DFT results

[r²SCAN] tetragonal Ge4Rb3 in P-4: ΔEf = -0.14 eV atom⁻¹
[r²SCAN] orthorhombic InMg5Sc2 in Amm2: ΔEf = -0.16 eV atom⁻¹
[r²SCAN] tetragonal F4LiLu: ΔEf = -4.01 eV atom⁻¹
[r²SCANh] Mn2TiO4 in P4322: ΔEf = -2.65 eV atom⁻¹ [observed: formation enthalpy -1750 kJ/mol, or -2.5911 eV/atom (tetragonal, 298 K)]
[r²SCAN] monoclinic IrSr4Zn3 in Pm: ΔEf = -0.27 eV atom⁻¹
[r²SCAN+rVV10] monoclinic Bi3Se6Te in P21/m: ΔEf = -0.26 eV atom⁻¹
[r²SCAN] CaMg2Bi2 in P-3m1: ΔEf = -0.70 eV atom⁻¹
[r²SCAN+rVV10] Bi2MgSnO6 in P21/c: ΔEf = -1.86 eV atom⁻¹